Computed values

[r²SCAN+rVV10] SnCa2Se3 (#164), (0001) slab, outermost layer half a layer of Sn, subsurface Se, from the bulk band edges: E_vac − E_CBM = 2.76 eV
[HSE06] CuLi2O2 (#12), (2 0 -1) slab, outermost layer Li, subsurface O, from the bulk band edges: E_vac − E_CBM = 0.58 eV
[r²SCAN] NbTbBa2O6 (#87), (1 1 0) slab, outermost layer O, subsurface TbNbO2, from the bulk band edges (remark: 4f levels left out): E_vac − E_CBM = 2.08 eV
[HSE06] Al4Sb3As (P-43m), (210) surface, ending in Al over 2 Sb, from the bulk band edges: E_vac − E_CBM = 3.69 eV
[r²SCAN+rVV10] AlK3Cs6Sb4 (#194), (10-12) slab, outermost layer half a layer of Cs, subsurface Sb, 2 K, Cs, 2 Cs, K, Al, 2 Cs, 2 Sb and 2 Sb, from the bulk band edges: E_vac − E_CBM = 1.11 eV
[r²SCAN] BiNbO4 (P-1), (010) surface, ending in 2 O over Bi, from the bulk band edges: E_vac − E_CBM = 2.85 eV
[r²SCAN+U] Mn2BaF6 (#162), (10-11) slab, outermost layer F, subsurface F and Mn, from the bulk band edges: E_vac − E_CBM = 2.22 eV
[HSE06] CaNb(PO4)2 (C2/m), (11-1) surface, ending in half a plane of CaO2 over O, from the bulk band edges: E_vac − E_CBM = 3.98 eV
[r²SCAN] Cu3N (#221), (1 0 0) slab, outermost layer half a layer of Cu, subsurface Cu2N, from the bulk band edges: E_vac − E_CBM = 3.31 eV
[HSE06] MgSr3Ge2 (#72), (1 2 1) slab, outermost layer Sr, subsurface Sr and SrMg, from the bulk band edges: E_vac − E_CBM = 1.60 eV
[HSE06] ordered W0.75Mo0.25S2 (#187), (0001) slab, outermost layer S, subsurface W, S, S, W, S, S and W, from the bulk band edges: E_vac − E_CBM = 4.20 eV
[HSE06] NbBr4 (#12), (0 0 1) slab, outermost layer 2 Br, subsurface Br, from the bulk band edges: E_vac − E_CBM = 5.15 eV
[r²SCAN] BaTeF6 (#43), (1 1 0) slab, outermost layer 2 F (out of 3 F), subsurface half a layer of F, half a layer of Te, BaF, F, F, half a layer of F, F (out of 3 F) and 2 F, from the bulk band edges: E_vac − E_CBM = 2.78 eV
[r²SCAN+U] Ga2MnMgO6 (#146), (11-20) slab, outermost layer O, subsurface O, O and MgMnGa2, from the bulk band edges: E_vac − E_CBM = 4.97 eV
[r²SCAN] LaNiSb (F-43m), (111) surface, ending in half a plane of La over Ni, from the bulk band edges: E_vac − E_CBM = 1.52 eV
[HSE06] C4H14CdCl4N2 (#14), (0 0 1) slab, outermost layer HCl, subsurface H, from the bulk band edges: E_vac − E_CBM = 2.97 eV
[r²SCAN] V9S8 (#1), (0 0 1) slab, outermost layer V2S2, subsurface S, from the bulk band edges: E_vac − E_CBM = 3.85 eV
[HSE06] CdTmCsTe3 (#63), (0 2 1) slab, outermost layer half a layer of Tm, subsurface Te, from the bulk band edges (remark: 4f levels left out): E_vac − E_CBM = 2.06 eV
[r²SCAN] Al2ZnSe3S (#1), (0 0 1) slab, outermost layer half a layer of Al, subsurface 2 Se, from the bulk band edges: E_vac − E_CBM = 3.61 eV
[HSE06] CuAuSeS3 (P21/m), (10-2) surface, ending in half a plane of Se2S4 over S, from the bulk band edges: E_vac − E_CBM = 5.08 eV
[r²SCAN] BaMg2F6 (P4/mmm), (112) surface, ending in Mg over 2 F, from the bulk band edges: E_vac − E_CBM = 0.45 eV
[HSE06] Bi5La3O12 (#217), (1 0 0) slab, outermost layer half a layer of La2Bi4, subsurface Bi, from the bulk band edges: E_vac − E_CBM = 1.35 eV
[HSE06] C18H6Ca3O12 (#148), (10-14) slab, outermost layer O (out of CaO), subsurface HCO (out of H2C4O), half a layer of C4O2, HC3 (out of H2C4O), Ca (out of CaO) and 2 C, from the bulk band edges: E_vac − E_CBM = 3.39 eV
[HSE06] Sr3MoO6 (R-3), (01-12) surface, ending in Sr over 2 O and Sr, from the bulk band edges: E_vac − E_CBM = 1.18 eV
[HSE06] CsLa2CuSe4 (Cmcm), (130) surface, ending in half a plane of Cu over Cs, from the bulk band edges: E_vac − E_CBM = 2.88 eV
[r²SCAN] VCa3N3 (#63), (0 0 1) slab, outermost layer VCa3N3, subsurface VCa3N3, from the bulk band edges: E_vac − E_CBM = 2.31 eV
[r²SCAN+U] SnCrGeO6 (#102), (1 0 0) slab, outermost layer 2 O, subsurface O, from the bulk band edges: E_vac − E_CBM = 7.16 eV
[r²SCAN] ordered Ta0.5Nb0.5O2 (#12), (1 0 0) slab, outermost layer O, subsurface Nb, from the bulk band edges: E_vac − E_CBM = 3.77 eV
[r²SCAN] VNa5O5 (#57), (1 1 1) slab, outermost layer half a layer of Na4O2, subsurface 2 Na, from the bulk band edges: E_vac − E_CBM = 1.07 eV
[r²SCAN] Al2GaP3 (#9), (1 0 1) slab, outermost layer Al2GaP3, subsurface Al2GaP3, from the bulk band edges: E_vac − E_CBM = 3.91 eV
[r²SCAN] Ta2Sr3O8 (#15), (0 0 1) slab, outermost layer half a layer of Sr, subsurface O, from the bulk band edges: E_vac − E_CBM = 1.02 eV
[HSE06] ordered In0.75Ga0.25N (#8), (1 1 -1) slab, outermost layer In2N2, subsurface InGaN2, from the bulk band edges: E_vac − E_CBM = 4.23 eV